Within ωB97M-V/SMD//B3LYP-D4 with no outer waters, the aqueous conversion of [ReO3(H2PO4)(H2O)2] (distorted octahedral, singlet, ligand bound by 1 phosphoryl O, protonated at phosphoryl O ×2) to [ReO3(H3PO4)(OH)] (trigonal bipyramidal, singlet, ligand bound by 1 phosphoryl O, protonated at phosphoryl O ×3) (balanced by liquid water; ligand, in any protonation state: phosphate) (remark: not checked against measurements) is found to have a Gibbs energy change under standard-state conditions at 25 °C of -5.6 kJ/mol.

Within HSE06 on r2SCAN geometries, an O atom (bonded to 2 In, 1 Ga and 1 Zn; 2.22 Å from the defect) at interstitial H (charge +1; as a hydroxyl; nearest metals Zn at 2.4 Å, In at 2.5 Å, Zn at 2.7 Å, In at 2.7 Å and Ga at 3.0 Å) in amorphous multicomponent oxide with In, Ga and Zn cations in a mole ratio of 2:1:3 (remark: such values missed their lab check; a learned potential made the glass; includes a lasting rearrangement of the glass) is found to have a ¹⁷O QCC (C_Q) of -3.67 MHz.

A Zn atom (bonded to 4 O; 2.96 Å from the defect) at an O vacancy with one H 2.8 Å away (charge -1; as H on metal; the missing O was bonded to 1 In, 1 Ga and 2 Zn; the metals nearest to the vacant site are Ga at 1.5 Å, In at 1.8 Å, Zn at 2.7 Å, Zn at 2.9 Å and Zn at 3.0 Å) in amorphous multicomponent oxide with In, Ga and Zn cations in a mole ratio of 3:1:2 was studied in r2SCAN meta-GGA (remark: not checked against measurements; a learned potential made the glass; it may ionize in a larger cell; metals trap two of the electrons, and in HSE06 such forms are almost never as stable as charge +1; without the cell's charged background, about 0.2 eV higher per unit of positive charge; with the core hole its sign may differ), where its ΔEB(Zn 1s, initial state) with respect to the pristine-film Zn average equals 0.05 eV and its Zn 1s binding energy shift in the initial-state approximation, relative to the same atom without the defect equals 0.25 eV.

Within r2SCAN meta-GGA, La migration by the vacancy mechanism in HfC (Fm-3m) (on Hf's site, paired with a vacancy of Hf) is found to have a q_Bader(La) at the transition state of 1.40 e, a magnetic moment of La at the transition state of 0 μ_B, a defect relaxation volume in the saddle-point configuration of 15.5 Å3, a d_min(La-C) at the TS of 2.45 Å and a d_min(La-Hf) at the TS of 3.02 Å.

Within HSE06 on r2SCAN geometries, an O atom (neighbours Ga at 2.04 Å (which has 5 O), Zn at 2.06 Å (4 O), In at 2.11 Å (4 O), In at 2.26 Å (6 O); 2.77 Å from the defect) at an O vacancy (charge +2; the missing O was bonded to 1 In, 1 Ga and 1 Zn; nearest metals In at 2.3 Å, Zn at 2.7 Å, Zn at 2.7 Å, Ga at 3.2 Å and Ga at 3.4 Å) in amorphous multicomponent oxide with In, Ga and Zn cations in a mole ratio of 4:2:3 (remark: such values missed their lab check; a learned potential made the glass; includes a lasting rearrangement of the glass) is found to have a ¹⁷O QCC (C_Q) of -3.63 MHz and an asymmetry parameter η of the electric field gradient tensor of 0.12.

S on N's site next to a vacancy of N in wurtzite GaN (P63mc) (charge 0, Cs symmetry, local vibrational mode: the 2nd highest of 3, in a phonon gap) was studied in PBEsol at r2SCAN's lattice (remark: its lab check passed, but had no case like this; the structure may be metastable in r2SCAN), where its wave number within the harmonic approximation equals 363 cm⁻¹.

Within DFT-LDA, polar orthorhombic HfO2 (space group 29) with cation-site La at 6.25% and compensating O vacancies on 1.56% of the O sublattice (clamped to the polar phase's (111) plane at +2% biaxial strain, in its own lowest orientation, one quasi-random Hf30La2O63 cell) (remark: not checked against measurements) is found to have a smallest pseudocubic lattice constant of 5.045 Å, a bpc (apc ≤ bpc ≤ cpc) of 5.075 Å and a largest pseudocubic lattice parameter of 5.251 Å.

Within HSE06 ΔSCF on r2SCAN geometries, a pair made of N substituting for O and Sr substituting for Hf in baddeleyite-type HfO2 (charge +3, on the O site with 3 Hf at 2.04 to 2.14 Å, atom: Sr with 8 O at 2.18 to 3.05 Å and 1 N at 2.71 Å, part of the defect) (remark: such values missed their lab check, which had only other elements) is found to have a Sr 3d binding energy minus that of strontium substituting for hafnium in charge state -2 of 3.28 eV.

Within r2SCAN+rVV10, Cu substituting for Hf in CdI2-type HfS2 is found to have a nearest-neighbour Cu–S distance, charge state +1 of 2.21 Å, a Δr(Cu) from the lattice site, q = +1 of 1.13 Å, a nearest-neighbour Cu–S distance, charge state 0 of 2.34 Å, a Δr(Cu) from the lattice site, q = 0 of 0.02 Å, a nearest-neighbour Cu–S distance, charge state -2 of 2.42 Å and a Δr(Cu) from the lattice site, q = -2 of 0.01 Å.

a single Au adatom at a B step (with a triangular microfacet) of Ru(0001) was studied in transition-state theory on RPBE with PBEsol's prefactor (remark: the same calculation in r2SCAN+rVV10 missed its lab check on barriers), where its Γ_hop per path on the terrace at 25 °C equals 2.4e+10 s⁻¹ and its Γ_hop per path on the terrace at 100 °C equals 5.3e+10 s⁻¹.

Within r2SCAN+rVV10//rev-vdW-DF2, AlI3* dissociation to AlI2* and I* on the Al/Sc-terminated Al3Sc(111) surface at a preadsorbed Cl coverage of 8.6 nm⁻² (1.16 nm² cell) (remark: the same calculation in rev-vdW-DF2 missed its lab check on clean surfaces' barriers; the saddle has no imaginary mode on a rigid slab; any barrier to entering the layer is left out) is found to have an energy of the activated complex relative to the reactant in the gas phase of 0.23 eV.

Within r2SCAN on HSE06 geometries, Sc on Al's site next to Y on Al's site in wurtzite AlN (P63mc) (charge -1, spin 1/2, about C1 symmetry, nucleus: Al with 4 N at 1.85 to 1.90 Å, 3.16 Å from the atom with the most spin) (remark: the isotropic part lacks core polarization) is found to have an a_iso(²⁷Al) of 25.9 MHz and an axial part b of the aluminum-27 hyperfine interaction (A∥ = A_iso + 2b) of 0.94 MHz.

Within binary-encounter-Bethe (BEB) theory on G0W0 levels//ωB97X-D3(BJ), gaseous GeOCl2 (name: dichlorooxogermanium) (remark: not checked against measurements) is found to have an electron energy at the ionization cross section maximum of 74 eV.

Be diffusion via vacancies in orthorhombic Mo2C (#60) (on Mo's site, paired with a vacancy of Mo, axes a < c < b, rich limits set by the pure elements or spontaneous vacancies, ignoring other compounds) was studied in RPBE on r2SCAN geometries (remark: the same calculation in r2SCAN missed its lab check; diffusion in real samples may be far faster), where its activation energy of diffusion with equilibrium vacancies, Mo-rich equals 4.57 eV and its activation energy of diffusion with equilibrium vacancies, C-rich equals 4.29 eV.

An In atom (bonded to 6 O; 2.87 Å from the defect) at interstitial H (charge +1; as a hydroxyl; nearest metals In at 2.7 Å, Zn at 2.7 Å, Zn at 2.8 Å, In at 2.8 Å and In at 2.9 Å) in amorphous multicomponent oxide with In, Ga and Zn cations in a mole ratio of 4:1:1 was studied in LAK on r2SCAN geometries (remark: such values missed their lab check, which had only other elements; a learned potential made the glass), where its ¹¹⁵In nuclear quadrupole coupling constant (C_Q) equals 262 MHz.

Within HSE06 on r2SCAN geometries, interstitial Zn at the core of the 30° Shockley partial dislocation with Al core atoms in cubic AlP (#216) (Burgers vector 1/6⟨112⟩, line along ⟨110⟩, glide plane (111), core structure: glide set, with its core atoms paired along the line, one defect per 15.5 Å of line) (remark: the same calculation in r2SCAN missed its lab check in Si; includes the potential of a charged line, which depends on the cell) is found to have a segregation energy to the dislocation with EF at VBM + 1.21 eV, sign chosen so that positive means attraction of 1.22 eV and a segregation energy to the dislocation with EF at VBM + 2.28 eV, sign chosen so that positive means attraction of 1.29 eV.

polar orthorhombic Hf0.5Zr0.5O2 (space group 29) with cation-site Be at 3.12% and compensating O vacancies on 1.56% of the O sublattice ((111) film at 0% biaxial strain, one quasi-random Zr16Hf15BeO63 cell, uniform polarization reversal with the polar and spacer layers swapping roles) was studied in r2SCAN+rVV10 (remark: not checked against measurements), where its polarisation switching barrier equals 51.1 meV per formula unit, its reaction energy of polarization switching, E_final − E_initial, without dopant rearrangement equals 4.5 meV per formula unit, its Ps along c (ΔP/2) equals 47.4 μC/cm2 and its OOP spontaneous polarization equals 27.6 μC/cm2.

An O atom (bonded to 3 In and 1 Zn; 3.46 Å from the defect) at an O vacancy holding one H (charge -1; as H on metal; the missing O was bonded to 2 In and 2 Zn; nearest metals Zn at 1.9 Å, In at 2.1 Å, Zn at 2.4 Å, In at 2.5 Å and Zn at 2.9 Å) in In-Zn-O in the amorphous phase (In:Zn at. ratio 1:2) was studied in HSE06 on r2SCAN geometries (remark: such values missed their lab check; a learned potential made the glass; it may ionize in a larger cell; metals trap two of the electrons, and in HSE06 such forms are almost never as stable as charge +1; includes a lasting rearrangement of the glass; the sign means little, as η is near 1), where its ¹⁷O QCC (C_Q) equals -2.92 MHz.

Within DFT (PBEsol), the (597) surface of NiSi2 (fluorite structure, unreconstructed, terrace ending in a whole Si-Ni-Si layer, vicinal to (111), second lowest-energy edge termination in PBEsol at midway chemical potentials, whose least coordinated atom is Si with 5 neighbours, with 1 more Si atom per period than the crystal and its terraces would have) (remark: not checked against measurements) is found to have a surface formation energy (chemical potentials midway between the pure elements' limits) of 1.4 J m⁻².

the splitting of SiHCH3* into CH3* and SiH* on the scandium/silicon-terminated (010) face of ScSi (c the shortest axis, b the longest) was studied in r2SCAN+rVV10//rev-vdW-DF2 (remark: not checked against measurements), where its ΔE of reaction with adsorbates at infinite separation equals -0.38 eV.

An O atom (bonded to 1 Ti at 1.99 Å and 2 Hf at 2.00 to 2.21 Å; 3.2 Å from the defect's centre; 1.9 Å into the monoclinic HfO2(001) from the electrode's outer plane) at C on O's site (1.5 Å outside the electrode's outer plane) in a stack of monoclinic HfO2(001) film with Ti3AlC(001) top and bottom electrodes was studied in r2SCAN meta-GGA (remark: one small model of the interface; atoms move off their sites; the stack's own moments are left out), where its O Bader charge (ground state) equals -1.35 e and its electron gain Δn at the core-hole site (bands within ~1 eV of EF) equals 0.00.

Within rev-vdW-DF2 with HSE06 band edges, Gd substituting for As in monoclinic As2Se3 (#14) (on the 4e site with 3 Se neighbours at a mean 2.42 Å, with the pure elements as reservoirs) (remark: not converged with the cell's size; the guest's 4f shell is frozen; not checked against measurements) is found to have a defect formation energy at mid-gap of -3.54 eV and a most stable charge state with the Fermi level at midgap of 0.00 e.

Ge on Zn's site in zinc-blende ZnS (F-43m) (charge +2, atom: Zn with 4 S at 2.30 to 2.46 Å, 3.9 Å from the defect) was studied in r2SCAN ΔSCF (remark: such values missed their lab check, which had only other elements), where its Zn 2p core-level binding energy shift from the defect-free crystal equals 0.88 eV, its Zn 2p BE shift due to initial-state effects, relative to the perfect lattice equals 0.89 eV and its core-hole screening component of the zinc 2p XPS chemical shift vs. the defect-free crystal equals -0.01 eV.

wurtzite-type BeO with zinc substituted on 41.7% of the cation sites (stress-free, one quasi-random Be28Zn20O48 cell, lowest unconstrained path found for polarization reversal in 48 formula units) was studied in r2SCAN+rVV10 (remark: not checked against measurements), where its polarisation switching barrier equals 51.6 meV per formula unit.